Computed values

Calculations on PbCdIn2Br6 in P4mm with r2SCAN shifted to the HSE06 gap + spin-orbit coupling yield an ordinary refractive index at 589 nm of 2.26 and a refractive index along the c axis at 589 nm of 2.31.

With r2SCAN+rVV10 shifted to the HSE06 gap, we obtain for C7H8MnO7 in P3221 an ordinary refractive index at 589 nm of 1.68 and a refractive index along the c axis at 589 nm of 1.73.

Calculations on NaCHN$_4$·H$_2$O in No. 51 with r2SCAN+rVV10 shifted to the HSE06 gap yield a refractive index along the a axis at 589 nm of 1.45, a refractive index n$_b$ at 589 nm of 1.73 and a refractive index along the c axis at 589 nm of 1.71.

Calculations on SrRh(PO$_4$)$_2$ in No. 12 with r2SCAN shifted to the HSE06 gap yield an index of refraction at 589 nm for light polarized 3° from the c-axis of 1.97, a refractive index n$_b$ at 589 nm of 2.19 and a refractive index at 589 nm nearly parallel to a* of 3.12.

Calculations on BaSc$_2$(SeO$_3$)$_4$ in No. 2 with r2SCAN shifted to the HSE06 gap yield a refractive index for 589 nm light polarised at an angle of 21° to the b-axis of 1.78, an index of refraction at 589 nm for light polarized 15° from the c-axis of 1.87 and a n (λ = 589 nm, E at 7° to a) of 1.91.

With r2SCAN+rVV10 shifted to the HSE06 gap, we obtain for C$_{24}$H$_{14}$O in No. 4 an index of refraction at 589 nm for light polarized 31° from the c-axis of 2.22, a refractive index n$_b$ at 589 nm of 2.29 and a n (λ = 589 nm, E at 20° to a) of 2.54.

With r2SCAN+U shifted to the HSE06 gap, we obtain for Fr$_2$LiCrF$_6$ in No. 164 an ordinary refractive index at 589 nm of 1.54 and a refractive index along the c axis at 589 nm of 1.56.

With r2SCAN shifted to the HSE06 gap + spin-orbit coupling, we obtain for LaYO$_2$I$_2$ in No. 99 an ordinary refractive index at 589 nm of 2.19 and a refractive index along the c axis at 589 nm of 2.09.

Calculations on YCuSnTeSe$_2$ in No. 63 with r2SCAN+rVV10 shifted to the HSE06 gap yield a refractive index along the a axis at 589 nm of 4.57, a refractive index n$_b$ at 589 nm of 4.89 and a refractive index along the c axis at 589 nm of 3.90.

With r2SCAN+U shifted to the HSE06 gap, we obtain for Li$_2$VF$_5$·H$_2$O in No. 2 a refractive index for 589 nm light polarised at an angle of 42° to the b-axis of 1.43, a n (λ = 589 nm, E at 34° to a) of 1.46 and an index of refraction at 589 nm for light polarized 24° from the c-axis of 1.50.

Calculations on Bi$_2$Se$_3$ in No. 12 with r2SCAN shifted to the HSE06 gap + spin-orbit coupling yield a n (λ = 589 nm, E at 42° to a) of 3.03, a refractive index n$_b$ at 589 nm of 4.73 and an index of refraction at 589 nm for light polarized 46° from the c-axis of 4.89.

With r2SCAN+U shifted to the HSE06 gap, we obtain for CoTaWO$_6$ in No. 102 an ordinary refractive index at 589 nm of 2.65 and a refractive index along the c axis at 589 nm of 2.53.

With r2SCAN+rVV10 shifted to the HSE06 gap, we obtain for C9H8N2O7 in Fdd2 a refractive index along the a axis at 589 nm of 1.67, a refractive index n$_b$ at 589 nm of 1.72 and a refractive index along the c axis at 589 nm of 1.60.

With r2SCAN+U+rVV10 shifted to the HSE06 gap, we obtain for TlMoHBr$_6$ in No. 5 a n (λ = 589 nm, E at 8° to a) of 1.20, a refractive index n$_b$ at 589 nm of 1.88 and a refractive index (589 nm, nearly ⊥ ab plane) of 2.35.

With r2SCAN+U+rVV10 shifted to the HSE06 gap, we obtain for Fe(CO$_3$)(SO$_4$) in No. 2 a refractive index for 589 nm light polarised at an angle of 6° to the b-axis of 1.73, a refractive index at 589 nm nearly parallel to a* of 1.87 and an index of refraction at 589 nm for light polarized 6° from the c-axis of 2.83.

With r2SCAN+rVV10 shifted to the HSE06 gap, we obtain for Li$_2$Sn(OH)$_6$·2H$_2$O in No. 14 a refractive index (589 nm, nearly ⊥ ab plane) of 1.58, a refractive index n$_b$ at 589 nm of 1.59 and a n (λ = 589 nm, E at 9° to a) of 1.59.

With r2SCAN shifted to the HSE06 gap, we obtain for Cd2Sb2O7 in Imma a refractive index along the a axis at 589 nm of 2.03, a refractive index n$_b$ at 589 nm of 2.02 and a refractive index along the c axis at 589 nm of 2.00.

Calculations on PbMg$_3$(CO$_3$)$_4$ in No. 155 with r2SCAN shifted to the HSE06 gap yield an ordinary refractive index at 589 nm of 1.82 and a refractive index along the c axis at 589 nm of 1.63.

Calculations on C12H18BrNO3 in P21 with r2SCAN+rVV10 shifted to the HSE06 gap yield an index of refraction at 589 nm for light polarized 17° from the c-axis of 1.63, a refractive index n$_b$ at 589 nm of 1.73 and a n (λ = 589 nm, E at 13° to a) of 1.74.

Calculations on CuAuF4 in P-1 with r2SCAN shifted to the HSE06 gap yield a n (λ = 589 nm, E at 16° to a) of 1.81, a refractive index for 589 nm light polarised at an angle of 18° to the b-axis of 2.03 and a refractive index (589 nm, nearly ⊥ ab plane) of 2.26.

Calculations on Rb$_2$InP$_2$S$_7$ in No. 12 with r2SCAN+rVV10 shifted to the HSE06 gap yield a n (λ = 589 nm, E at 15° to a) of 2.08, a refractive index n$_b$ at 589 nm of 2.25 and an index of refraction at 589 nm for light polarized 35° from the c-axis of 2.25.

With r2SCAN shifted to the HSE06 gap, we obtain for PbCdF$_4$ in No. 123 an ordinary refractive index at 589 nm of 1.76 and a refractive index along the c axis at 589 nm of 1.77.

Calculations on CaGe$_2$P$_2$ in No. 105 with r2SCAN shifted to the HSE06 gap yield an ordinary refractive index at 589 nm of 4.25 and a refractive index along the c axis at 589 nm of 3.83.

Calculations on Bi2TeS2 in R3m with r2SCAN+rVV10 shifted to the HSE06 gap yield an ordinary refractive index at 589 nm of 5.33 and a refractive index along the c axis at 589 nm of 4.67.